Compound	System	Theory	Remark	Adsorption energy (negative if bound) [eV]
WF6 adsorbate on hydroxylated α-phase Al2O3(1-102) with surface densities of 4.1 nm⁻² terminal OH and 4.1 nm⁻² bridging OH	0.82 intact molecules per nm²	HSE06-D3//r2SCAN+rVV10	not checked against measurements; a bond of the surface opens	-2.57